First-principles data

| Formula | Case | Theory | Remark | Result |
|---|---|---|---|---|
| hydroxylated monoclinic-phase HfO₂(001) at 7.6 bridging OH per nm² | reaction O-H* + O-SiH(NMe2)2* → (O)2SiH(NMe2)* + HNMe2 (later ligand exchange; following O-H* + SiH(NMe2)3 → O-SiH(NMe2)2* + HNMe2; the grafted Si is bonded to one O of the surface), 1.06 nm² cell | r2SCAN+rVV10 | this method missed its lab check on barriers; a higher saddle may lie on the way; a lower path may exist | activation barrier 0.86 eV |
| OCH₃-terminated α-cristobalite SiO₂(101) at 4.9 OCH₃ nm⁻² | etch step (*O)3Si(OCH3) + HF(g) + NH3(g) → (*O)2SiF(OCH3) + *OH + NH3(g) (HF breaking the Si-O back bond, with NH3 as the proton's relay), 1.63 nm² cell | HSE06-D3(BJ)//r2SCAN+rVV10 with a ωB97M-V cluster correction | r2SCAN+rVV10 missed its lab check on barriers | activation barrier (from the adsorbed state) 1.00 eV; transition-state energy (relative to the separated reactants) 0.01 eV; reverse barrier (from an intermediate) 0.15 eV |
| hydroxylated β-Ga2O3(010), with 5.8 terminal OH and 5.8 bridging OH per nm² | reaction O-H* + Ga(acac)3 → O-Ga(acac)2* + Hacac (first ligand exchange), 1.37 nm² cell | r2SCAN+rVV10 | this method missed its lab check on barriers | activation barrier (from the adsorbed state) 0.86 eV; transition-state energy (relative to the separated reactants) -0.57 eV; reverse barrier (from the adsorbed state) 0.92 eV |
| clean GaP(110) | reaction Mg(C5H5)2(g) → MgC5H5* + C5H5* (dissociative adsorption; MgC5H5 goes to the Ga atom and C5H5 to the P atom) at two top atoms that face each other across a trough (bare Ga and bare P), 1.25 nm² cell | RPBE//r2SCAN+rVV10 | r2SCAN+rVV10 missed its lab check on barriers; the saddle covers only part of the step | activation barrier (largest rise from a minimum to a saddle) 1.37 eV; transition-state energy (relative to the separated reactants) 1.64 eV; reverse barrier (from the adsorbed state) 0.18 eV; overall barrier (largest rise from any state to a later one) 1.64 eV |
| Si(110), with one H on each top Si atom | etch step (*Si)Si(OH)3 + H2O(g) → *SiH + Si(OH)4(g) (H2O breaking the last Si-Si back bond; once the site has reacted with 2 H2O), 1.25 nm² cell | RPBE//r2SCAN+rVV10 | r2SCAN+rVV10 missed its lab check on barriers | activation barrier (from the adsorbed state) 1.25 eV; transition-state energy (relative to the separated reactants) 1.07 eV |
| H-covered InN(000-1) | reaction H* + H* → H2(g) (recombinative desorption) at two neighbouring top atoms (N-H and N-H), H on three top atoms in four, 1.30 nm² cell | rev-vdW-DF2//r2SCAN+rVV10 | r2SCAN+rVV10 missed its lab check on barriers; a spin crossing wasn't calculated | activation barrier 4.82 eV |
| H/3C-SiC(001)-2×1 | reaction SiH2Cl2(g) + H* → SiH2Cl* + HCl(g) (exchange with a surface group; the two bonds swap partners) at a surface Si atom, 1.52 nm² cell | ωB97M-V//r2SCAN+rVV10 | not checked against measurements | activation barrier (from the adsorbed state) 2.90 eV; transition-state energy (relative to the separated reactants) 2.51 eV; reverse barrier (from the adsorbed products) 1.75 eV; overall barrier (largest rise from any state to a later one, desorption included) 2.90 eV |
| GaN(0001) with 0.75 ML Cl (relative to top-layer Ga) | etch step *GaCl + *N + HF(g) + H2O(g) → *GaCl-F + *N-H + H2O(g), where F is shared with Ga and Ga (HF splitting its H-F bond over GaCl and N, with H2O as the proton's relay), at a site where one N atom starts bonded to Ga at 1.93, Ga at 1.94, Ga at 1.95, Ga at 1.98 Å, 1.05 nm² cell | ωB97M-V//r2SCAN+rVV10 | not checked against measurements; a higher saddle may lie on the way; other bonds change too; the polar slab has an unscreened field; the saddle covers only a later part of the step | activation barrier (from the adsorbed state) 1.97 eV; transition-state energy (relative to the separated reactants) 0.69 eV; overall barrier (largest rise from any state to a later one, desorption included) 1.97 eV |